Simulation summary

We ran HSE06 on Au1 Ir1 O2 (P63/mmc) and found that its frequency of the lowest Γ-point optical mode (negative values denote imaginary frequencies) is 37.22 cm-1. We ran PET-MAD-S 1.6 (machine-learned potential) on Ge1 Si2 Ti3 Zn6 (C2/m) and found that its heat of formation is -0.3 eV per atom. We ran r2SCAN on Cd4 Hg1 Se4 Te1 (Imm2) and found that its heat of formation is -0.6 eV per atom. In experiments on LaCo2P2 (I4/mmm) at ambient pressure, the saturation moment per atom is 0.16 μB. We ran HSE06 on ThCr2Si2-type LaCo2P2 (I4/mmm) (at 6 GPa) and found that its total magnetic moment per atom is 0.3 μB per atom. When Zr3TiBi2Sb2 (P3m1) is calculated with r2SCAN+SOC, the cell volume per atom is 25 Å³ per atom. We ran LDA on Ca1 I2 (R-3m) and found that its cell volume per atom is 37 Å³ per atom. When As1 Ga2 In1 P2 (I-4m2) (at 6 gigapascals) is calculated with PBEsol on HSE06 bands + SOC, the isotropic average of the electron mobility at room temperature is 717.8 cm²/(V s), the mobility of electrons within the basal plane at room temperature is 893.1 cm²/(V s), the mobility of electrons parallel to the c axis at room temperature is 367.2 cm²/(V s), the μh (300 K, directional average) is 455.8 cm²/(V s), the μh (⊥ c, 300 K) is 493.5 cm²/(V s) and the μh (∥ c, 300 K) is 380.4 cm²/(V s). We ran PBEsol on Al3 N2 P1 (P3m1) (applied [0001]–[11-20] shear of +3%) and found that its frequency of the lowest Γ-point optical mode (negative values denote imaginary frequencies) is 61.56 cm-1.